{"compound": "Sn2Ge3Si7", "space_group": "Pm, #6", "system": "C_Ge defect (site 2 of 3), 1 out of 6", "method": "hybrid DFT (HSE06)", "theoretical largest Eg near the Fermi energy [eV]": 0.578, "theoretical E_gap (HOMO-LUMO) [eV]": 0.578}
{"compound": "Y6In3O2", "space_group": "I4/mmm, #139", "system": "(101)-oriented surface, 4.6 Å thick", "method": "DFT (PBEsol)", "work function [eV]": 2.8}
{"compound": "MoSeTe", "space_group": "P63mc, #186", "system": "ultrathin sheet, 4 layers thick", "method": "r2SCAN+D3(BJ)", "remark": "doubtful", "work function [eV]": 3.5}
{"compound": "ordered Fe2Ga0.5Al2.5", "space_group": "P4/mmm, #123", "system": "Zn_Ga defect, 1 out of 4", "method": "DFT (PBEsol)", "average DOS within approximately ±0.4 eV of the Fermi level [states/eV per atom]": 0.853, "DOS spin polarization near EF [%]": -35.25, "maximum local spin moment [μB]": 0.840}
{"compound": "Ge3Cl8", "space_group": "P21/c", "method": "DFT (r2SCAN)", "remark": "doubtful: it includes the strain energy of another functional's geometry", "E_f [eV per atom]": -0.8}
{"compound": "CrAlSe3", "space_group": "Cmc21, #36", "system": "ultrathin sheet, layer number N = 1", "method": "r2SCAN+rVV10", "electron affinity [eV]": 5.1}
{"compound": "Ti4Fe3Pd", "space_group": "P4/mmm, #123", "method": "DFT (r2SCAN)", "remark": "doubtful", "total magnetic moment per atom [μ_B/atom]": 0.1}
{"compound": "Ag3In", "space_group": "P63/mmc, #194", "system": "(0001)-oriented surface, 9.5 Å thick", "method": "DFT (LDA)", "remark": "doubtful: it includes the strain energy of another functional's geometry", "surface energy γ [J/m²]": 1.0}
{"compound": "LaTiSb2", "space_group": "P4/nmm, #129", "method": "PET-MAD-S 1.6 (machine-learned potential)", "volume per atom [Å³/atom]": 27}
{"compound": "Hf2N2Se", "space_group": "Immm", "system": "(100) surface, 3.6 Å film", "method": "SevenNet-l3i5 (machine-learned potential)", "surface energy γ [J/m²]": 0.9}
{"compound": "Sr2ZnNAs", "space_group": "P21/m, #11", "method": "hybrid DFT (HSE06)", "theoretical band gap [eV]": 1.5}
{"compound": "ordered Sn0.5Ge0.5Se", "space_group": "P21/c, #14", "system": "neutral Ge_Se defect (next to 2 Ge and 1 Sn), 32-atom cell, μi = μi(pure element)", "method": "vdW-DF2", "remark": "doubtful: it includes the strain energy of another functional's geometry", "ΔEf [eV]": 2.2}
{"compound": "PtNiSb4", "space_group": "P2/m, #10", "system": "(110)-oriented surface, 6.3 Å thick", "method": "WC", "VBM depth below vacuum [eV]": 4.6}
{"compound": "Sc3Au2Ga4", "space_group": "C2/m", "system": "(001) surface, 14.6 Å film", "method": "DFT (r2SCAN)", "mean NN distance [Å]": 2.662, "distance between the top and bottom atomic planes of the slab [Å]": 12.93, "minimum distance between any two atoms [Å]": 2.496}
{"compound": "cubic CaAuBi", "system": "(110)-oriented surface, 9.7 Å thick", "method": "DFT (r2SCAN)", "average DOS within approximately ±0.2 eV of the Fermi level [states/eV per atom]": 0.105}
{"compound": "Ta5MoIr6", "space_group": "Cm, #8", "system": "dopants close together", "method": "DFT (PBEsol)", "average DOS within approximately ±0.4 eV of the Fermi level [states/eV per atom]": 0.728}
{"compound": "GdY2Zn6Al6", "space_group": "Fmmm, #69", "method": "MACE-MPA-0 (machine-learned potential)", "volume per atom [Å³/atom]": 19}
{"compound": "Rh2In2Sn", "space_group": "P4/mbm, #127", "system": "Ge_Sn defect, 1 out of 6", "method": "hybrid DFT (HSE06)", "average DOS within approximately ±0.4 eV of the Fermi level [states/eV per atom]": 0.335}
{"compound": "Sc2Pt5Zn", "system": "(100) film, about 8 Å thick (on the ordered crystal's own axes), with Pd for the outermost Pt", "method": "DFT (r2SCAN)", "work function [eV]": 3.9}
{"compound": "ordered Na0.25Li0.75N3", "space_group": "C2/m, #12", "method": "PET-MAD-S 1.6 (machine-learned potential)", "E_f [eV per atom]": -0.2}
{"compound": "ordered WAl0.5In0.5O4", "space_group": "P-3m1, #164", "method": "SOGGA11", "volume per atom [Å³/atom]": 20}
{"compound": "Sc4Ru3Ga", "space_group": "R-3m, #166", "system": "(10-10)-oriented surface, 3.9 Å thick", "method": "DFT (r2SCAN)", "surface energy γ [J/m²]": 1.8}
{"compound": "Ti2CrCoPt2Al2", "space_group": "P-4m2, #115", "method": "DFT (r2SCAN)", "remark": "doubtful", "average DOS within approximately ±0.4 eV of the Fermi level [states/eV per atom]": 0.380, "DOS spin polarization near EF [%]": 85.75, "maximum local spin moment [μB]": 1.594}
{"compound": "ZrNiGa", "space_group": "P-62m, #189", "method": "PET-OMat-S (machine-learned potential)", "volume per atom [Å³/atom]": 16}